Computed values

- stannite-type CuZn2GaS4, neutral Cu vacancy defect, copper-rich environment: r2SCAN meta-GGA formation energy before geometry optimization 1.09 eV
- ordered Hf0.5Zr0.5O2 (space group #7), Al–Sc defect pair (Al_Hf–Sc_Hf), ordered alloy: HSE06 hybrid DFT (remark: the host may rearrange around Al_Hf–Sc_Hf(0)) binding energy E_b for neutral defects (positive means attraction) 1.35 eV
- PdAuF4 (space group C2/c), (001) surface, ending in half a plane of Au over F: r2SCAN meta-GGA surface energy γ 0.37 J/m2
- baddeleyite-type NbON (space group P21/c), N vacancy: DD-RSH-CAM (3+/+) defect level above the top of the valence band 1.54 eV, (3+/+) defect level below the bottom of the conduction band 1.29 eV